Calculated properties

| compound | symmetry | functional | result |
|---|---|---|---|
| NbCoNiRu | Pmmm | DFT-r2SCAN | elastic stiffness constant C11 298 GPa; elastic stiffness constant C12 206 GPa; elastic stiffness constant C13 151 GPa; elastic stiffness constant C22 358 GPa; elastic stiffness constant C23 182 GPa; elastic stiffness constant C33 321 GPa |
| C7H17Br2MnNO4 | P21 | r2SCAN+rVV10 | elastic stiffness constant C46 1.9 GPa |
| melilite-type Ca2ZnGe2O7 | - | DFT-r2SCAN | elastic stiffness constant C11 118 GPa; elastic stiffness constant C12 98.1 GPa; elastic stiffness constant C13 50.6 GPa; elastic stiffness constant C33 160 GPa; elastic stiffness constant C44 6.1 GPa; elastic stiffness constant C66 51.9 GPa |
| thenardite-type Ag2SO4 | - | DFT-r2SCAN | elastic stiffness constant C11 79.4 GPa; elastic stiffness constant C12 55.0 GPa; elastic stiffness constant C13 65.9 GPa; elastic stiffness constant C22 70.3 GPa; elastic stiffness constant C23 69.8 GPa; elastic stiffness constant C33 129 GPa |
| Sc4Ir3Zn | R-3m | DFT-r2SCAN | elastic stiffness constant C11 243 GPa; elastic stiffness constant C12 113 GPa; elastic stiffness constant C13 97.6 GPa; elastic stiffness constant C33 252 GPa; elastic stiffness constant C44 57.3 GPa; elastic stiffness constant C14 -15.8 GPa |
| cubic ZrGe | Fm-3m | DFT-r2SCAN | elastic stiffness constant C11 265 GPa; elastic stiffness constant C12 41.6 GPa; elastic stiffness constant C44 30.6 GPa |
| orthorhombic ordered Sr0.5Ca0.5Zn5 | Pmmm | DFT-r2SCAN | elastic stiffness constant C44 31.3 GPa; elastic stiffness constant C55 48.3 GPa; elastic stiffness constant C66 50.3 GPa |
| Ba3Sr2Ag2 | C2/m | DFT-r2SCAN | elastic stiffness constant C44 9.4 GPa; elastic stiffness constant C55 4.8 GPa; elastic stiffness constant C66 9.4 GPa; elastic stiffness constant C15 0.7 GPa; elastic stiffness constant C25 -1.3 GPa; elastic stiffness constant C35 1.6 GPa |